DFT results

orthorhombic YWO4 in Cmmm was studied in r2SCAN+U, where its Pugh's ratio B/G equals 2.37, its longitudinal acoustic velocity equals 6.54 km/s, its transverse elastic wave velocity v_t equals 3.40 km/s, its v_m equals 3.80 km/s, its T_D equals 481 K and its glass limit of κ_lat equals 1.3 W m⁻¹ K⁻¹.

Within r2SCAN+rVV10, monoclinic C8H10K4O13 in C2 is found to have a Pugh's ratio B/G of 2.83, a longitudinal acoustic velocity of 4.52 km/s, a transverse elastic wave velocity v_t of 2.21 km/s, a v_m of 2.49 km/s, a T_D of 335 K and a glass limit of κ_lat of 1.0 W m⁻¹ K⁻¹.

Within r2SCAN+rVV10, orthorhombic Ag2InSiTe4 in Fmm2 (remark: metallic, and in good metals electrons carry most of the heat) is found to have a Pugh's ratio B/G of 3.31, a longitudinal acoustic velocity of 3.14 km/s, a transverse elastic wave velocity v_t of 1.46 km/s, a v_m of 1.64 km/s, a T_D of 155 K and a glass limit of κ_lat of 0.34 W m⁻¹ K⁻¹.

Within r2SCAN, orthorhombic Fe2NiPd6 in Fmmm (remark: metallic, and in good metals electrons carry most of the heat) is found to have a Pugh's ratio B/G of 2.82, a longitudinal acoustic velocity of 5.00 km/s, a transverse elastic wave velocity v_t of 2.46 km/s, a v_m of 2.76 km/s, a T_D of 341 K and a glass limit of κ_lat of 0.95 W m⁻¹ K⁻¹.